Formula & Symmetry & System & Functional & Remark & Result \\
\hline
Ag2BiInS4 & Pmn21 & - & r²SCAN+D3(BJ) & - & calculated widest gap near the Fermi level 1.403 eV; calculated gap between filled and empty levels 1.403 eV \\
Rh3Al & P4/mbm & neutral Al-on-Rh antisite (12-fold site), 32-atom cell & HSE06 & - & density of states within about 0.4 eV of the Fermi level 0.504 states/eV per atom \\
Nb4B2SnAs & P-6m2 & - & PBEsol & without LO-TO splitting & highest zone-center phonon 630 cm-1 \\
Ba2V3O9 & P21 & P substituting for V (site 1 of 3), 1 in 6 & HSE06 & - & calculated gap between filled and empty levels 2.883 eV; net spin moment of the cell 2 μB; largest spin moment on one atom 0.785 μB \\